compound, symmetry, theory, remark, E_form [eV atom⁻¹]
RuSn, "Pm-3m, no. 221", HSE06, doubtful: it includes the strain energy of another functional's geometry, -0.2
La2Sc4Ge3O2, I4/mmm, LDA, doubtful: it includes the strain energy of another functional's geometry, -1.8
IrCo2, "C2/m, no. 12", r2SCAN, -, 0.0
ordered SnS0.5Se1.5, "Cm, no. 8", r²SCAN+rVV10, doubtful: it includes the strain energy of another functional's geometry, -0.5
SnReS3Se, "C2/m, no. 12", r²SCAN+D3(BJ), -, -0.3
NaLa2TlS4, "P2/m, no. 10", r2SCAN, -, -1.9
Zr4NbC4, "I4/m, no. 87", r²SCAN+SOC, doubtful: it includes the strain energy of another functional's geometry, -0.9
VMoRu, P4/nmm, r²SCAN+SOC, doubtful: it includes the strain energy of another functional's geometry, -0.1
Ni2AuSn4, R-3m, PET-OMat-S (machine-learned potential), -, -0.2
Ti6CuTe2, "P-62m, no. 189", HSE06, -, -0.4
CdPtSi, "Pnma, no. 62", r2SCAN, -, -0.4
Sn6S5, "C2/m, no. 12", r²SCAN-L, doubtful: it includes the strain energy of another functional's geometry, -0.3
MgCdTaPd9, I4/mmm, PBEsol, -, -0.5
InLaGa, "P-62m, no. 189", SCAN, doubtful: it includes the strain energy of another functional's geometry, -0.7
Sc5ZrN6, "C2/m, no. 12", r2SCAN, -, -2.2
LaYCu4O8, "I-4, no. 82", PBEsol, -, -1.7